At the ωB97M-V//ωB97X-D3(BJ) level, gaseous IrCp(CO)(NMe3) (name: carbonyl(cyclopentadienyl)(trimethylamine)iridium) shows a Ir 5d share of the orbital emptied by vertical ionization of 48 %, a C 2p share of the orbital emptied by vertical ionization of 41 %, a O 2p share of the orbital emptied by vertical ionization of 6 % and a root-mean-square radius of the orbital emptied by vertical ionization of 1.9 Å.
At the ωB97M-V//ωB97X-D3(BJ) level, gaseous Ir(CO)(NO) (name: carbonyl(nitrosyl)iridium) shows a Ir 5d share of the orbital emptied by vertical ionization of 75 %, a Ir 6s share of the orbital emptied by vertical ionization of 18 % and a root-mean-square radius of the orbital emptied by vertical ionization of 1.3 Å.
At the ωB97M-V//ωB97X-D3(BJ) level, gaseous Ir(OH)3 (name: trihydroxoiridium) shows a Ir 5d share of the orbital emptied by vertical ionization of 70 %, a Ir 6s share of the orbital emptied by vertical ionization of 25 %, a O 2p share of the orbital emptied by vertical ionization of 4 % and a root-mean-square radius of the orbital emptied by vertical ionization of 1.3 Å.
According to ωB97M-V//ωB97X-D3(BJ), gaseous IrF2 (name: iridium difluoride) has a Ir 5d share of the orbital emptied by vertical ionization of 100 % and a root-mean-square radius of the orbital emptied by vertical ionization of 1.0 Å.
According to ωB97M-V//ωB97X-D3(BJ), gaseous IrCl2(NH2) (name: amidodichloroiridium) has a Ir 5d share of the orbital emptied by vertical ionization of 69 %, a Cl 3p share of the orbital emptied by vertical ionization of 30 % and a root-mean-square radius of the orbital emptied by vertical ionization of 1.6 Å.